Computed values

1. a free-standing (100) film of 6 cation layers cut from cubic (fluorite, Fm-3m) CeO2, with 3 HF taken up on each face per 29 Å² cell: r²SCAN+rVV10 (remark: not checked against measurements) surface energy σ (mean of both faces, relative to the crystal and free HF at 0 K) -1.16 J m-2, excess energy over bulk cubic fluorite (Fm-3m) and gas-phase HF at 0 K -354.3 meV per cation, ΔE_ads per HF vs. the bare slab (exothermic if negative) -1.884 eV
2. free-standing 6-cation-layer (100) slab of body-centred tetragonal P42/mnm ZnO, 5.5 × 5.5 × 3.3 Å cell setting, 2×1 lateral supercell, uptake of 2 HF per 36 Å² of each surface: r²SCAN+rVV10 (remark: not checked against measurements) surface energy σ (mean of both faces, relative to the crystal and free HF at 0 K) -0.22 J m-2, excess energy over bulk wurtzite (space group P63mc) and isolated HF at 0 K 36.3 meV per cation, energy of the crystal that it was cut from relative to the bulk wurtzite (P63mc) phase 76.7 meV per cation, ΔE_ads per HF vs. the bare slab (exothermic if negative) -1.271 eV
3. a free-standing (10-10) film of 10 cation layers cut from α (corundum, R-3c) Ga2O3, indexed on a 5.0 × 5.0 × 13.4 Å cell, with 3 H2O taken up on each face per 67 Å² cell: r²SCAN+rVV10 (remark: this method missed its lab check) surface energy σ (mean of both faces, relative to the crystal and free H2O at 0 K) 0.68 J m-2, ΔE_ads per H2O vs. the bare slab (exothermic if negative) -1.887 eV
4. nickel(100) in Fm-3m, assuming the surface does not reconstruct: LDA on rescaled PBEsol geometries (remark: not checked against measurements) surface energy σ 2.86 J m-2; vs experimental value: Ni (Fm-3m): mean surface energy 2.385 J/m² (high temperature, printed temperature unit doubtful)
5. iridium in Fm-3m, (11 9 -1) face, miscut from (110), without reconstruction: RPBE on rescaled PBEsol geometries (remark: not checked against measurements) surface energy σ 2.65 J m-2
6. freestanding (001)-oriented antipolar Pbca HfO2 thin film with a thickness of 6 cation layers, indexing cell 10.0 × 5.2 × 5.0 Å, biaxial strain: +1.5%, adsorbates: none: r²SCAN+rVV10 (remark: not checked against measurements; it may have no barrier to the lower form; only metastable) surface energy σ (mean of both faces, relative to the equally strained crystal) 2.20 J m-2, energy with respect to strain-free monoclinic bulk (P21/c) 661.1 meV per cation, ΔE above the lowest-energy configuration found for the same film 67 meV per cation, absolute vacuum-level difference between the two surfaces 0.00 eV
7. vacuum-separated Hf0.5Zr0.5O2 (100) slab containing 8 cation planes and constructed from the tetragonal structure (space group P42/nmc), indexed using lattice parameters 3.6, 3.6 and 5.2 Å, alternating planes of hafnium and zirconium, uptake of 1 NH3 per 37 Å² cell on each face: r²SCAN on r²SCAN+rVV10 geometries (remark: not checked against measurements; it may have no barrier to the lower form; only metastable) surface energy σ (mean of both faces, relative to the crystal and free NH3 at 0 K) 0.99 J m-2, total energy referenced to the bulk monoclinic (P21/c) crystal and isolated NH3 molecules at T = 0 K 400.1 meV per cation
8. cobalt(10-12) in P63/mmc, non-reconstructed, misoriented from (10-11), terraces capped by a narrowly spaced plane pair, energetically preferred edge termination at the PBEsol level, its lowest-coordination site being Co with 7 nearest neighbors: LDA on rescaled PBEsol geometries (remark: not checked against measurements) surface energy σ 3.26 J m-2; vs experimental value: Co (phase not stated): mean surface energy 1.95 J/m² (at melting point)